[HSE06 on r2SCAN geometries] amorphous Ga-Zn oxide (Ga:Zn = 1:2), O atom (bonded to 1 Ga and 2 Zn; 3.47 Å from the defect) at interstitial H (charge -1; as a hydroxyl; nearest metals Zn at 2.5 Å, Zn at 2.7 Å, Zn at 2.8 Å, Ga at 2.9 Å and Ga at 3.0 Å) (remark: such values missed their lab check; a learned potential made the glass; it may ionize in a larger cell; metals trap two of the electrons, and in HSE06 such forms are almost never as stable as charge +1): ¹⁷O C_Q = 4.70 MHz
[PBEsol + Landauer transport] asymmetric 61.9° grain boundary (1 -5 5)/(-7 -1 1) (Σ17) in CsCl-type NiAl (remark: the same calculation in r2SCAN missed its lab check on pure metals' clean boundaries): area-specific resistance = 0.721 fΩ m², mean electron reflection probability for incidence from the (1 -5 5) grain = 43.6 %, mean electron reflection probability for incidence from the (-7 -1 1) grain = 41.0 %, Landauer G/A = 0.5864 ×10¹⁵ S/m²
[r2SCAN] Σ5 (210)[001] symmetric tilt grain boundary in fcc Cu, uniaxial strain along the GB normal at 0 K with no lateral strain, 30-site bicrystal supercell, shortest dimension 3.6 Å, 12 Å between GBs, E_cut = 520 eV, zero strain at the clean bicrystal length, positive in tension: normal component of stress at 0% extension = 0.1 GPa, normal component of stress at 3% extension = 5.1 GPa, normal component of stress at 6% extension = 9.4 GPa, normal component of stress at 9% extension = 12.8 GPa, normal component of stress at 12% extension = 15.6 GPa, normal component of stress at 15% extension = 17.8 GPa
[a collision-limit estimate on PBE0-D3(BJ)] gas-phase reaction SiMe3(OSiH3) → SiMe3 + OSiH3 (remark: not checked against measurements): upper limit of log10 k∞ (k∞ in s⁻¹) at 200 °C = -41.1, upper limit of log10 k∞ (k∞ in s⁻¹) at 300 °C = -30.7, upper limit of log10 k∞ (k∞ in s⁻¹) at 400 °C = -23.3
[RPBE on r2SCAN+rVV10 geometries] shorted metal-ferroelectric-metal structure of Pca2_1 Hf0.5Zr0.5O2(111) with Ru(0001) as top and bottom electrodes, 6 cation planes thick, ordered alloy, hcp Ru strained to fit the film, abrupt single-domain model, polarization counted from cubic fluorite, with 1/4 O added for each outermost cation at its top interface (remark: not checked against measurements; such voltages were far off in lab checks, mostly with the wrong sign): built-in potential V_bi (n-type Schottky barrier at the top electrode minus that at the bottom, at D = 0) = 0.00 V
[HSE06] A-type La2O3, Sc replacing La (remark: less sure for a partly filled d or f shell; r2SCAN misplaces the host's 4f levels; a charge may not be stable; the host's gap may be too narrow): (0/1-) charge transition level above the VBM = 4.90 eV, (0/1-) charge transition level below the CBM = 0.37 eV, (1-/2-) charge transition level above the VBM = 4.96 eV, (1-/2-) charge transition level below the CBM = 0.31 eV
[ωB97M-V//ωB97X-D3(BJ)] gas-phase dissociative electron attachment e⁻ + Zr(NMe2)2(OH) → Zr(NMe2)(OH) + NMe2⁻ (remark: not checked against measurements; a ground state's spin is unsure; spin-contaminated): thermodynamic threshold (T = 0 K) = 3.44 eV
[PBEsol ΔSCF on r2SCAN+rVV10 geometries] Si3N4(0001) (β phase, NH2: 6.0 nm⁻², NH: 6.0 nm⁻²), Ga atom (bonded to 3 Cl, and to N of the surface) of intact adsorbed GaCl3, adsorbed at a surface density of 0.67 × 10¹⁴ per cm² (remark: its lab check passed, but had no case like this; its calibration, in a metal, may not carry over): Ga 2p3/2 binding energy (referenced to the vacuum level of the adsorbate-free surface, calibrated to one measured line) = 1122.22 eV
[scalar-relativistic r2SCAN] pair of neutral Ta and Re atoms in vacuum, lowest of the calculated electronic states: E(HOMO) at a distance of 1 Å = -3.36 eV, E(HOMO) at a distance of 1.1 Å = -3.43 eV, E(HOMO) at a distance of 1.2 Å = -3.52 eV, E(HOMO) at a distance of 1.3 Å = -3.68 eV, E(HOMO) at a distance of 1.4 Å = -3.87 eV, E(HOMO) at a distance of 1.5 Å = -4.10 eV
[PBE0-D3(BJ) on r2SCAN+rVV10 geometries] p-OSG (SiCOH) with 2 CH3 per 3 Si (cell composition Si27C18O45H54), one Ar atom, diffusion bottleneck in a single cell, its center 2.87 Å from the closest atom of the guest-free glass, closest contact d(Ar–H) = 2.98 Å (remark: not checked against measurements; the glass is a bond-switching model; the top is approximate, as no saddle converged): gas permeation barrier, taken as the maximum insertion energy along the easiest path through the glass with respect to the free gas = -0.11 eV, activation energy for diffusion, from the most stable site to the top of the easiest path through the glass = 0.05 eV
[scalar-relativistic r2SCAN] pair of neutral S and Ca atoms in vacuum, lowest-energy electronic solution found, classical scattering integral over the repulsive part of the pair potential, S impact on Ca at rest, energy as E_lab (remark: not checked against measurements): nuclear stopping cross section at 180 eV = 300 eV Å², nuclear stopping cross section at 540 eV = 523 eV Å², nuclear stopping cross section at 1800 eV = 769 eV Å², nuclear stopping cross section at 5400 eV = 1000 eV Å²
[ωB97M(2)//PBE0-D3(BJ)] gas-phase reaction GeCl3(NMe2) → GeCl2(NMe2) + Cl: BDE at 298 K = 375.1 kJ mol⁻¹